| formula | system | functional | remark | result |
|---|---|---|---|---|
| dehydrated a-SiO$_{2}$ (1.4 free OH nm⁻², strained and exposed Si) | reaction Si3H8 → SiH2(SiH3)* + SiH3* (opening one of the surface's Si-O bonds), cell footprint 1.45 nm², gas pressure set to 10 Pa | transition-state theory on HSE06-D3(BJ)//r2SCAN+rVV10 | r2SCAN+rVV10 missed its lab check on sticking probabilities; one patch of a glass that a learned potential made; the slab has a lower form; with estimated vibrations | log10 of the site-normalized net reaction rate in s⁻¹ at 150 °C, with competing channels neglected -7.7; log10 of the site-normalized net reaction rate in s⁻¹ at 250 °C, with competing channels neglected -6.5; log10 of the site-normalized net reaction rate in s⁻¹ at 350 °C, with competing channels neglected -5.7; log10 of the site-normalized net reaction rate in s⁻¹ at 450 °C, with competing channels neglected -5.2 |
| reduced-density amorphous InGaZnO$_{4}$ (ρ = 5.53 g cm⁻³) | Ga atom (bonded to 4 O; 2.95 Å from the defect) at interstitial H (charge +1; as a hydroxyl; nearest metals In at 2.7 Å, In at 2.7 Å, Ga at 2.9 Å, In at 3.6 Å and Ga at 4.0 Å) | DFT (r2SCAN) | not checked against measurements; a learned potential made the glass; without the cell's charged background, about 0.2 eV higher per unit of positive charge; with the core hole its sign may differ | initial-state Ga 1s core-level binding energy shift relative to the Ga average in the defect-free film -0.16 eV; Ga 1s BE shift (initial state only, same atom, defective minus pristine) -0.08 eV |
| m-HfO$_{2}$ (111) slab in vacuum (P21/c, 8 cation layers) | before adsorption | one-shot HSE06 on r2SCAN+rVV10 orbitals and geometries | not checked against measurements; the k-mesh can miss a band edge | electron affinity from the bulk CBM, averaged over both surfaces 2.38 eV |
| ruthenium thermal ALD on the Ru(0001) surface by alternating Ru(Me-amd)2(CO)$_{2}$ and Al(CH$_{3}$)$_{3}$ pulses | doses: 10 Pa for 2 s then 100 Pa for 10 s, with 5 s purges, Me-amd: N,N'-dimethylacetamidinate | a mean-field microkinetic model on optB88-vdW//rev-vdW-DF2 (worse than guessing on published processes) | this model missed its lab check; the model has no sink for the precursor's carbon, so any that stays limits growth; the cycles deposit an excess of the co-reactant's metal, with solid C favoured; the co-reactant alone keeps depositing its own metal | net Ru GPC at 400 °C 0.00 atoms/nm² |